{"compound": "CsBeF3", "space_group": "Pnma, No. 62", "method": "r²SCAN", "mean Bader charge (Cs) [e]": 0.94, "mean Bader charge (Be) [e]": 1.78, "mean Bader charge (F) [e]": -0.91}
{"compound": "Au2ZnIn", "space_group": "P2_1/m, No. 11", "method": "r²SCAN", "formation energy [eV per atom]": -0.2}
{"compound": "Co2Ti3V(PO4)6", "space_group": "P1, No. 1", "method": "HSE", "calculated band gap [eV]": 1.5}
{"compound": "OsSbTe", "space_group": "P2_1/c, No. 14", "method": "r²SCAN", "electron effective mass [electron masses]": 1.40}
{"compound": "Nd2Pt2O7", "space_group": "Fd-3m, No. 227", "method": "r²SCAN", "bulk over shear modulus": 2.27, "longitudinal sound speed [km/s]": 5.88, "transverse sound speed [km/s]": 3.10, "mean sound speed [km/s]": 3.46, "Debye temperature [K]": 440, "minimum lattice thermal conductivity [W/(m K)]": 1.2}
{"compound": "Sc6P2Te3S", "space_group": "C2/m, No. 12", "method": "r²SCAN", "resistivity times mean free path along worst axis [×10⁻¹⁶ Ω m²]": 51.9}
{"compound": "Mg3Ir4Si", "space_group": "I4/mmm, No. 139", "method": "r²SCAN", "colour CIELAB (L*)": 75, "colour CIELAB (a*)": -3, "colour CIELAB (b*)": 1, "colour CIELAB (C*)": 4}
{"compound": "C12H16N2O4S2", "space_group": "P21", "method": "r²SCAN+rVV10 shifted to the HSE06 gap", "refractive index at long wavelengths": 1.76, "electronic permittivity": 3.11, "refractive index at 589 nm": 1.81, "birefringence at long wavelengths": 0.233, "birefringence at 589 nm": 0.269, "Abbe number": 22}
{"compound": "Sc2MnFe5B2", "space_group": "P4/mbm, No. 127", "method": "r²SCAN", "calculated band gap [eV]": 0.0}
{"compound": "Hf2Zr3In", "space_group": "Pmc2_1, No. 26", "method": "r²SCAN", "width of hyperbolic range [eV]": 0.00, "mean interband ε2 from 800 to 2500 nm": 46}
{"compound": "Hg7InS6Cl5", "space_group": "P-1, No. 2", "method": "r²SCAN+rVV10 shifted to the HSE06 gap", "calculated onset above band gap [eV]": 0.47, "onset of direct absorption at 10 per μm [eV]": 3.65, "direct absorption at 589 nm [per μm]": 0.00, "efficiency of an ideal solar cell 0.5 μm thick by direct absorption [%]": 6.1}
{"compound": "YPdGa6", "space_group": "P4/mmm", "method": "r²SCAN", "electrons per atom (filled shells, Ga 4p)": 2.1, "band centre from the Fermi level (filled shells, Ga 4p) [eV]": -3.97}